Calculated properties

## tetragonal SrCu$_{2}$O$_{2}$ [I4$_{1}$/amd], uniaxial [110] strain of +1.6%
r2SCAN+D4 results
volume: 14.5 Å³/atom